Calculated properties

According to r2SCAN+rVV10, bis(ethylcyclopentadienyl)ruthenium adsorbed on a full inhibitor layer of 3-hexyne (bound by hexyne → C6H9* + ½ H2; 3.4 per nm²) on Co(0001) (clean surface) (supercell area of 1.47 nm²) has a d_min(H_molecule–H_inhibitor) of 2.15 Å, a z(Ru, precursor) − z(top heavy atom, undisturbed layer) of 2.4 Å and a net Bader charge on the adsorbed molecule of 0.01 e.

At the r2SCAN+rVV10 level, tricarbonyl(trimethylenemethane)ruthenium adsorbed on a full inhibitor layer of aniline (bound by aniline + OH* → C6H6N* + H2O; 2.7 per nm²) on amorphous TiO2 surface with an OH density of 4.1 nm⁻² (supercell area of 1.46 nm²) (remark: one patch of a glass that a learned potential made) shows a minimum H(molecule)–Ti(surface) distance of 2.84 Å, a z(Ru, precursor) − z(top heavy atom, undisturbed layer) of -0.3 Å and a net Bader charge on the adsorbed molecule of -0.03 e.

According to RPBE, Cl incorporated on the Si sublattice where C54-type TiSi2(001) coherently joins O-terminated low-quartz SiO2(0001) (area per solute 0.59 nm², commensurate at 1:1 surface cells, twist angle of 0.1°, in-plane strains of -2.9% and -3.4% in SiO2, lattice axes labelled a < b < c) (remark: not checked against measurements; an idealized interface, with no sites tried inside the SiO2) has a segregation energy at the most stable site, relative to a substitutional site in bulk TiSi2 (negative = favorable segregation) of -2.08 eV.

At the r2SCAN+rVV10//rev-vdW-DF2 level, the reaction MoHCp(CO)3(g) + 3/4 CH3OH(g) → Mo(s) + CpH(g) + 3/8 CH2CHCCH(g) + 3/2 CO2(g) + 3/4 HCHO(g) (remark: this method missed its lab check, putting depositions too far uphill) shows a ΔE_rxn (electronic) of 1.20 eV, a reaction free energy at 200 °C with each gas at 1 bar of -0.03 eV, a reaction free energy at 300 °C with each gas at 1 bar of -0.28 eV and a reaction free energy at 400 °C with each gas at 1 bar of -0.52 eV.